DFT results

L12 FePt3 by PBEsol+DMFT (remark: not the ground state) -> largest lasting moment of a d shell in the paramagnet 2.893 μB, largest instantaneous moment of a d shell 3.038 μB